When the (010) Pd5Au4Sn surface (Cmmm, no. 65) (slab: large) is calculated with r2SCAN, the O adsorption energy (r2SCAN) is 2.78 eV, the ΔE_OOH* (r2SCAN) is 4.35 eV and the ΔE(O*) − ΔE(OOH*) computed with r2SCAN is -1.56 eV.

We ran r²SCAN+rVV10 on Ti3N4 (Pm-3m) and found that its shear elastic modulus is 162 GPa and its modulus of elasticity is 405 GPa.

When Ra2PO2N2H (Pnma, no. 62) is calculated with r²SCAN+rVV10, the heat of formation is -1.87 eV/atom.

We ran r2SCAN on NiTi7O16 (P-1, no. 2) and found that its compression modulus is 228 GPa.

When NaSrTeF (P4/nmm) is calculated with r²SCAN+rVV10, the cell volume per atom is 24.4 A^3/atom.

We ran r2SCAN on Sc2In4O9 (P-3c1) and found that its shear elastic modulus is 73 GPa and its modulus of elasticity is 192 GPa.

We ran r2SCAN on LiCu3 (P6_3/mmc, no. 194) and found that its mass per unit volume is 7.10 g/cm³, its energy relative to competing phases is 30 meV per atom, its cohesive energy of the solid is 3.31 eV/atom and its density of states at the Fermi energy is 0.31 per eV per atom.

When Na22Ge8Se7 (P-3) is calculated with HSE06, the calculated electronic band gap is 1.82 eV.

When NiCuSb2 (Pmma, no. 51) is calculated with r2SCAN, the calculated electronic band gap is 0.00 eV.

We ran HSE06 on Sr2Bi2HfTa2O12 (Pc) and found that its calculated smallest valence-to-conduction band separation at the same k-point is 3.69 eV.

When HfRh (Cmcm) is calculated with r2SCAN, the mass per unit volume is 13.32 g/cm³, the energy relative to competing phases is 46 meV per atom, the cohesive energy of the solid is 6.80 eV/atom and the density of states at the Fermi energy is 0.53 per eV per atom.

We ran r2SCAN on MgPt2Ru2IrO12 (Cmmm) and found that its compression modulus is 239 GPa.